{"compound": "AcCoPb2", "space_group": "Cmcm, No. 63", "system": "element: Co", "method": "r2SCAN, with a core hole", "average Co 2p3/2 core-electron binding energy (CEBE) in the core-hole approach [eV]": 777.29, "maximum Co 2p3/2 BE difference between sites [eV]": 0.00}
{"compound": "CoLaSn2", "space_group": "Cmcm, No. 63", "system": "element: Co", "method": "r2SCAN, with a core hole", "average Co 2p3/2 core-electron binding energy (CEBE) in the core-hole approach [eV]": 777.44, "maximum Co 2p3/2 BE difference between sites [eV]": 0.00}